Ca3GeN3 (space group R-3); Meep, on r2SCAN with the gap of HSE06; polarization extinction ratio (PER) of the wire grid at 193 nm: 41.6 dB; WGP transmittance at 193 nm: 28 %
NaAg3Ti2Se6 (space group Cm); r2SCAN+rVV10; mass density: 5.62 g/cm3; energy above the lowest-energy combination of other phases: 69 meV atom⁻¹; E_coh: 3.86 eV atom⁻¹
LiAlGeSi6As2 (space group P21/m); HSE06 hybrid DFT; BTE-calculated a-axis lattice thermal conductivity κ_L at T = 300 K at the HSE06 level: 14.17 W/(m·K); b-axis lattice thermal conductivity at 300 K (HSE06, phonon BTE): 18.29 W/(m·K); HSE06 lattice thermal conductivity κ_lat in the c direction at 300 K from the phonon Boltzmann equation: 2.45 W/(m·K); cutoff MFP giving half of the total lattice thermal conductivity at 300 K by the BTE with the HSE06 hybrid functional: 75.2 nm; average isotopically pure lattice thermal conductivity at 300 K (BTE, HSE06): 12.04 W/(m·K); 4ph share of the total scattering rate of heat-carrying phonons at 300 K (HSE06 phonon BTE): 9.0 %
Ta2Re4B3 (space group Ima2); r2SCAN+rVV10; magnetic moment per atom: 0.00 Bohr magnetons per atom
AgCuGa2Te2Se2 (space group C2); HSE06 hybrid DFT; theoretical minimum direct band gap: 1.19 eV
beta-RuP4; r2SCAN meta-GGA; E_f: -0.53 eV atom⁻¹
InGa3Sb4 (space group I-42m); r2SCAN meta-GGA; theoretical minimum direct band gap: 0.22 eV; vs lab value: Ga0.75In0.25Sb (alloy, F-43m): band gap = 0.5 eV (polycrystal, 300 K, electrical and optical)
Na2TaN2 (space group R-3m); r2SCAN+rVV10, from the optical spectrum; Drude plasma frequency: 3.09 eV